crystal & space group & functional & remark & bulk elastic modulus [GPa] \\
\hline
Zr2FeGaC & P4/mmm & PET-OMat-S (machine-learned potential) & not the ground state & 138 \\
KLuS2 & P63/mmc & r2SCAN & - & 51 \\
Sr2UZnO6 & Fm-3m & PBEsol & - & 128 \\
CsCl-type HfRu & - & PET-OMat-S (machine-learned potential) & - & 195 \\
MgNiC$_2$O$_6$ & R$\bar{3}$, no. 148 & PBEsol & - & 128 \\
AlTa$_2$Nb$_4$ & C2/m, no. 12 & PET-OMat-S (machine-learned potential) & - & 159 \\
Y$_3$CuO$_6$ & P$\bar{1}$, no. 2 & r2SCAN & - & 151 \\
In$_3$ScO$_6$ & R$\bar{3}$, no. 148 & MACE-MPA-0 (machine-learned potential) & - & 149 \\